DFT results

Sc6NiZn5 [Immm, No. 71] by r2SCAN -> mean density of states in a window of roughly ±0.4 eV centred on EF 0.675 states/eV per atom
TaW3S7Te [P3m1, No. 156], +3% [11-20] uniaxial strain by r2SCAN+D3(BJ) -> mean density of states in a window of roughly ±0.4 eV centred on EF 0.196 states/eV per atom, strain energy Es 10.41 meV atom⁻¹, stress along the uniaxial loading direction (positive for tension) 5.672 GPa
MoAu4 [C2/m, No. 12], constrained to the CrAu4 lattice by PBEsol -> mean density of states in a window of roughly ±0.4 eV centred on EF 0.837 states/eV per atom, maximum site-projected spin moment 1.317 Bohr magnetons
Sc4ZrO [C2/c, No. 15], +4.5% [100] uniaxial strain by vdW-DF2 -> mean density of states in a window of roughly ±0.4 eV centred on EF 1.254 states/eV per atom